{"compound": "Ti2Co21B6", "space_group": "Fm-3m", "system": "double counting: fixed, kelvin: 600", "method": "r2SCAN+DMFT at 600 K with a fixed double counting", "magnetic-ion PDOS normalized to the total DOS at the poorer DMFT gap edge (0 when the gap is absent or determined by a wide band) [%]": 0.00}
{"compound": "Sc2PtSi", "space_group": "Fm-3m", "method": "DFT (r2SCAN)", "average volume per atom [A^3/atom]": 18.0}
{"compound": "In5Bi3", "space_group": "I4/mcm", "system": "(101) surface", "method": "DFT (r2SCAN)", "remark": "on the In side of (101), next to In", "dissociation barrier of adsorbed H2O (r2SCAN) [eV]": 1.10, "kinetic barrier to dissociative adsorption of H2O gas with the r2SCAN meta-GGA [eV]": 0.84, "dissociative chemisorption energy of H2O with fragments on neighbouring sites at the r²SCAN level [eV]": 0.37, "r2SCAN saddle-point energy for H2O dissociation [eV]": 0.839}
{"compound": "TmBiTe3", "space_group": "R3m", "method": "HSE06+D3", "remark": "4f levels left out", "calculated E_gap [eV]": 1.11}